The complex formed by Ga replacing Al and a N vacancy defect in wurtzite aluminium nitride (net spin 0 μB at charge +3 and 1 μB at charge +2) was studied in DFT-HSE06 (remark: such energies were too low in their lab check), where its vertical emission energy for radiative capture of an electron by the defect in charge state +3 equals 3.56 eV and its vertical excitation energy from the VBM to the defect level, initial charge state +3 equals 2.03 eV. The reaction H(surface) + HCl(g) → Cl(surface) + H2(g) on diamond(100)-(2×1), with one H on each dimer atom, after replacing 4.0 H per nm² by Cl (1.01 nm² cell) was studied in r2SCAN+rVV10 (remark: this method missed its lab check on metals), where its average reaction energy from zero to this coverage equals 0.61 eV and its ΔE_r averaged over the coverage interval starting at 1.0 nm⁻² and ending at this coverage equals 0.62 eV. the [Co(C10H12N2O8)(OH)]³⁻ anion in water (distorted octahedral, quartet, ligand bound by 2 amine N and 3 carboxyl O; ligand, in any protonation state: ethylenediaminetetraacetate) was studied in B3LYP-D4/C-PCM with no outer waters, where its harmonic frequency of the highest-energy normal mode equals 3816 cm⁻¹. Within DFT-r2SCAN, a regular Si–O bond near the interface of orthorhombic-phase HfO2(100) on amorphous SiO2 (0.6 Å into the amorphous SiO2 from interface 1, total charge 0, reaction: among the atoms of Si-O + H2O, a step that breaks Hf-O, Hf-O and O-H and forms Hf-O and O-H) (remark: one path at one site in one model; a more direct path may be much lower; not checked against measurements) is found to have a barrier for the forward reaction of 1.87 eV and a reverse activation energy of 0.36 eV.